Crystal, Symmetry, Case, Functional, G/A (ballistic) across (111) [×10¹⁵ S/m²]
orthorhombic zirconium palladium phosphide (Zr5Pd9P7), "Amm2, No. 38", r2SCAN-optimized geometry with lattice parameters a < c < b, DFT (PBEsol), 0.146